DFT results

[AM05] ordered K2.5Rb0.5TeF in I4/mmm, #139 (remark: doubtful: it includes the strain energy of another functional's geometry): energy of mixing from Rb3TeF and K3TeF in the Pm-3m structure = 3.943 meV/atom